Calculated properties

| Compound | Case | Method | Remark | Result |
|---|---|---|---|---|
| hydroxylated (101) face of α-cristobalite SiO2 with 4.9 OH nm⁻² present as single silanols | gain peak (mostly the O-H stretch of hydrogen-bonded OH bonded to Si) in the infrared difference spectrum (after less before, reacting groups only, field normal to the surface, 20 cm-1 line width) of the step Hf-O-H* + HfCl4 → Hf-O-HfCl3* + HCl (earlier: HfCl4 binds at O-H and loses Cl as HCl, then H2O replaces the grafted group's Cl with OH, releasing HCl (three times)), 1.6 nm² per periodic cell | r²SCAN+rVV10 | such values missed their lab check in r2SCAN+rVV10; the product may have lower forms | harmonic wavenumber 3550 cm-1 |
| clean Si(111)-2×2 with adatoms | band of the symmetric Si-H stretch of SiH3 bonded to Si (2 modes per cell) at the reacting site after the step Si2H6(g) → SiH3* + SiH3* (at an adatom and the nearest rest atom (bare Si and bare Si)), 1.5 nm² per periodic cell | r²SCAN+rVV10 | the product may have lower forms | harmonic wavenumber (intensity-weighted mean) 2197 cm-1; anharmonic wavenumber (Morse estimate) 2120 cm-1; harmonic wavenumber with D in place of H 1562 cm-1 |
| (0001) surface of β-Si3N4 bearing 6.0 NH2 and 6.0 NH per square nanometer | band of the antisymmetric N-H stretch of NH2 bonded to Mo (one mode per cell) at the reacting site after the step N-MoCl4* + NH3 → N-MoCl3(NH2)* + HCl (earlier: MoCl5 binds at N-H and loses Cl as HCl; one surface proton had also moved), 1.5 nm² per periodic cell | r²SCAN+rVV10 | such values missed their lab check in r2SCAN+rVV10; the product may have lower forms | harmonic wavenumber 3581 cm-1; anharmonic wavenumber (Morse estimate) 3420 cm-1; harmonic wavenumber with D in place of H 2643 cm-1 |
| hydroxylated m-HfO2(-111) (2.3 terminal OH and 2.3 μ-OH per nm²) | band of the skeletal bend at C bonded to two C and N (mixed with the skeletal bend at CH bonded to two C; the 2nd highest in wavenumber of 4 such; one mode per cell) at the reacting site after the step OH* + aniline → NHPh* + H2O, 1.3 nm² per periodic cell | PBEsol | such values missed their lab check in r2SCAN+rVV10; the product may have lower forms | harmonic wavenumber 537 cm-1 |